Simulation summary

formula, symmetry, case, theory, remark, formation energy [eV/atom], experiment
HfZrTiSe6, Cm, "sheet, 1 layer", PET-OMat-S (machine-learned potential), doubtful: it includes the strain energy of another functional's geometry, -1.26, -
NbSe2 (niobium diselenide), "R-3m, rhombohedral", -, PBE+D3(BJ), -, -0.83, -
ordered Ga1.5Al0.5O3, "R3, rhombohedral", -, AM05, -, -2.15, -
ordered Al0.5InGa0.5O3, "R3, rhombohedral", -, PBE, -, -1.94, -
Zn4S3Se, Cm, -, PBEsol, -, -0.77, -
ordered W0.75Mo0.25Se1.5Te0.5, "Pm, monoclinic", -, PBE+D3(BJ), -, -0.45, -
Ag4 La3 Li1, "Im-3m, cubic", -, PET-OMAD-S (machine-learned potential), -, -0.24, -
ordered W0.5Mo0.5N, "Cm, monoclinic", -, PBE, -, -0.29, -
Al1 In1 O3, "Cm, monoclinic", -, r2SCAN, doubtful: it includes the strain energy of another functional's geometry, -2.44, -
S1 Se1 Ti1, "P3m1, trigonal", -, PBEsol, doubtful: it includes the strain energy of another functional's geometry, -1.26, -
Ba1 N2 Si1, "Cmce, orthorhombic", -, PET-MAD-S 1.6 (machine-learned potential), -, -1.41, -
clinoenstatite-type magnesium metagermanate, -, -, LDA, doubtful: it includes the strain energy of another functional's geometry, -2.43, MgGeO3 (phase not stated): formation enthalpy -1208.3 kJ/mol (298 K)
Ga1 O3 Y1, "R-3c, rhombohedral", -, SevenNet-0 (machine-learned potential), -, -2.68, -
As1 Ce1 Ni1, "P63/mmc, hexagonal", -, PBEsol, -, -1.01, -
L12 PdPt3, -, -, PET-OMat-S (machine-learned potential), -, -0.04, -
ordered Co2Hf0.5Zr0.5Si2, "C2/m, monoclinic", -, PBEsol, -, -0.85, -
ordered MoS0.25SeTe0.75, "Pm, monoclinic", -, MACE-MPA-0 (machine-learned potential), doubtful: it includes the strain energy of another functional's geometry, -0.52, -
ZrVZn, Imma, -, r2SCAN, doubtful: it includes the strain energy of another functional's geometry, -0.13, -
Li1 Mg1 O4 V1, "Cmcm, orthorhombic", -, PBE, -, -2.55, -
Cs2 F1 I1, "P4/mbm, tetragonal", -, SCAN, doubtful: it includes the strain energy of another functional's geometry, -2.30, -
Bi1 Ge2 S5 Sb1, "Cm, monoclinic", -, PBEsol, -, -0.27, -
Al1 Ga2 In2 N6 Sc1, "Cm, monoclinic", -, PET-OMat-S (machine-learned potential), -, -0.63, -
ScInN2, Pmmn, -, revPBE, doubtful: it includes the strain energy of another functional's geometry, -0.59, -
Ag1 Cl6 Cs2 Ga1, "P-3m1, trigonal", -, LDA, -, -1.66, -
CoNiAs2, P-3m1, -, PBEsol, doubtful: it includes the strain energy of another functional's geometry, -0.23, -
ordered Mg0.75Zn0.25O, "Pmmm, orthorhombic", -, LDA, -, -2.53, -
Au1 Cu5 Sn6, "P-3m1, trigonal", -, PBE+D3(BJ), -, -0.08, -
Nb5 O15 Ta1, "P1, triclinic", -, SevenNet-0+D3(BJ) (machine-learned potential), -, -2.55, -
ordered MoSe1.25S0.25Te0.5, -, free-standing 2D crystal, PET-OMAD-S (machine-learned potential), -, -0.61, -
Ag2AlGaTe4, I-4, -, PET-OMAD-S (machine-learned potential), -, -0.25, -
MoSi3C4, P3m1, -, MACE-MPA-0 (machine-learned potential), -, -0.07, -
ordered ZrAs0.25P1.75, "Pm, monoclinic", -, PBEsol, -, -1.06, -